Simulation summary

Task: estimate the PET-OMAD-S (machine-learned potential) result for LaAl2Si2 (#164).
Answer: V/N 21.0 A^3/atom